DFT results

[HSEsol] intermetallic TiNbRu₃Ga (space group Amm2), +3% strain along [001], no Poisson relaxation: density of states within about 0.2 eV of the Fermi level = 0.105 states/eV per atom, energy relative to the unstrained cell = 16.33 meV/atom, uniaxial stress, positive in tension = 11.95 GPa
[HSE06] intermetallic YIr₂Sn (space group I4/mmm): density of states within about 0.2 eV of the Fermi level = 0.182 states/eV per atom, mean Fermi velocity = 10.72 10⁵ m/s, shear modulus (Hill average) = 84.99 GPa, Young's modulus (Hill average) = 219.9 GPa, elastic constant C11 = 259.8 GPa, elastic constant C12 = 143.5 GPa
[PBEsol] TaCoRh2 (space group P4/mmm): density of states within about 0.2 eV of the Fermi level = 0.675 states/eV per atom, mean Fermi velocity = 4.009 10⁵ m/s, shear modulus (Hill average) = 159.8 GPa, Young's modulus (Hill average) = 403.9 GPa, elastic constant C11 = 434.9 GPa, elastic constant C12 = 198.9 GPa
[r2SCAN+SOC] titanium aluminum silicide TiAlSi (space group P6̄2m): density of states within about 0.2 eV of the Fermi level = 0.776 states/eV per atom